When LaTeO3F (P-1, No. 2) (-0.5% axial strain in the [100] direction) is calculated with GGA-PBEsol, the V/N is 19.1 A^3/atom.

We ran DFT-LDA on Ta6CN2 (P-31m, No. 162) and found that its ΔEf is -1.01 eV/atom.

When ZrHf3CN3 (P3m1, No. 156) is calculated with PET-OMat-S (machine-learned potential), the C44 is 111.7 GPa, the ν_VRH is 0.246, the isotropic aggregate VP is 6.011 km s⁻¹, the polycrystalline transverse sound velocity is 3.489 km s⁻¹ and the Debye characteristic temperature from elastic data is 502.5 K.

When MgGa2SiN4 (I-42m) is calculated with r2SCAN0, the calculated direct band gap is 5.407 eV.

When Nb2VCN2 (I4/mmm, No. 139) is calculated with r²SCAN, the (ρλ)_c is 86.34 10⁻¹⁶ Ω m².

When Cu3Nb (Pm-3m, No. 221) is calculated with optB88-vdW, the density of states within about 0.2 eV of the Fermi energy is 1.748 states/eV per atom and the average vF is 1.975 10⁵ m/s.

We ran r2SCAN+rVV10 on GeSb2S4 (R-3m, No. 166) and found that its lattice parameter a is 3.865 angstrom, its c is 37.28 angstrom, its density is 4.590 g cm⁻³, its ⟨dNN⟩ is 2.673 angstrom, its shortest Ge–X distance (X in the first shell) is 2.703 angstrom and its d_max from Ge to its first coordination shell is 2.703 angstrom.

When SrGaAlS4 (P4/nbm) is calculated with Hartree-Fock, the V/N is 26.3 A^3/atom.

We ran r²SCAN on indium monotelluride (Fm-3m, No. 225) (-3% axial strain in the [111] direction) (remark: without LO-TO splitting) and found that its ω_max(Γ) is 87 1/cm.

We ran MACE-MPA-0 (machine-learned potential) on InPd3Ca2 (R-3m, No. 166) and found that its lowest optical phonon frequency at Γ (imaginary shown as negative) is 59.17 1/cm.

When Pt2ScYSb2 (P-4m2, No. 115) is calculated with r²SCAN (remark: doubtful: it includes the strain energy of another functional's geometry), the formation energy referenced to the F-43m phases of YPtSb and ScPtSb is 10.70 meV atom⁻¹.

When In3Pd2Rh (P4/mmm, No. 123) is calculated with GGA-PBEsol, the density of states within about 0.2 eV of the Fermi energy is 0.456 states/eV per atom, the C11 is 153.1 GPa, the C12 is 157.6 GPa, the C13 is 139.6 GPa, the C33 is 166.4 GPa and the C44 is 71.38 GPa.